First-principles data

(001) face of silicon (2×1 structure, rest of the surface covered with H), band of the rock of SnH3 bonded to Ge (2 modes per cell) at the reacting site after the step SnH4(g) → SnH3* + H* (at the two atoms of one dimer (bare Ge and bare Ge)), supercell cross-section 2.4 nm² by r²SCAN+rVV10 (remark: the product may have lower forms) => harmonic wavenumber of the band's lowest mode 378 cm-1, harmonic wavenumber of the band's highest mode 385 cm-1